Simulation summary

* Si(110) with adsorbed H covering the rest of the surface, band of the antisymmetric Si-H stretch of SiH3 bonded to Ge (2 modes per cell) at the reacting site after the step Si2H6(g) → SiH3* + SiH3* (at two bonded surface atoms (bare Ge and bare Ge)), 1.3 nm² per periodic cell: PBEsol (remark: not checked against measurements; the product may have lower forms) infrared intensity (per cell, field normal to the surface) 4.8 km/mol
* O vacancy occupied by a single H atom in a-InGaZnO4, q = +1, H–In = 1.84 and 2.00 Å, nearest O at 2.65 Å from H: r2SCAN (remark: a learned potential made the glass; this method's wavenumbers just missed their lab check) highest harmonic wavenumber of H 1368 cm-1, Bader charge of H -0.40 e
* zinc- and zirconium-codoped wurtzite AlN, with 8.33% and 8.33% of cation sites occupied, respectively, (0001) film, biaxial strain ε = -3%, one quasi-random cation arrangement in an Al40Zn4Zr4N48 cell: LDA (remark: not checked against measurements) longitudinal sound speed along c at open circuit 10.11 km/s
* single He atom interacting with a perfect free-standing monolayer of 1H-WSe2, in its well within the opening: r²SCAN+rVV10 size of the largest atomic moment that opposes the main one (in its PAW sphere) 0.60 μB, size of the largest atomic moment (in its PAW sphere) 0.61 μB
* pristine Cu(111), reaction Zr(NMe2)4 → C8H23N4Zr* + H* (by C-H scission; Zr(NMe2)4 = tetrakis(dimethylamido)zirconium) at a full inhibitor layer of butanethiol (bound by BuSH → C4H9S* + ½ H2; 6.1 per nm²), less one molecule per cell,, in-plane cell area 1.48 nm²: r²SCAN+rVV10 Bader charge of the reacting Cu atom at the transition state 0.29 e, Bader charge of the reacting C atom at the transition state 0.56 e, Bader charge of the reacting H atom at the transition state -0.28 e
* *SiH3Br → *SiH2Br + *H on C54-TiSi2(111) (Si-terminated): RPBE//rev-vdW-DF2 (remark: the saddle is mainly another motion than the bond's breaking) energy of the transition state relative to the gas-phase reactant 0.48 eV
* dissociation of adsorbed SiH3OC(CH3)(CHC(CH3)(O)) into acac* and SiH3* on Co(0001), acac: acetylacetonate: harmonic transition-state theory on RPBE//rev-vdW-DF2 (remark: the path may rise further; it probably has a faster way to split; only an estimate, as no saddle converged; further bonds break past the saddle) log10 of the backward rate constant in s⁻¹ (300 °C, per site at unit coverages) 6.8, log10 of the reaction probability per collision from the gas (300 °C) -8.7
* clean (010)-oriented NiSi surface (Pnma convention, b shorter than a and c), surface Ni atom (bonded to 5 Si, and to Hf of the adsorbate; 0.2 Å below the adsorbate-free surface's top heavy atom) beside intact adsorbed HfCl4, adsorption density 0.89 nm⁻²: PBEsol ΔSCF on r²SCAN+rVV10 geometries (remark: its lab check passed, but had no case like this; the thin slab distorts; the surface is metastable, as it has a lower form; its calibration, in a metal, may not carry over) core-level Ni 2p3/2 binding energy (from the Fermi level, calibrated to one measured line) 853.76 eV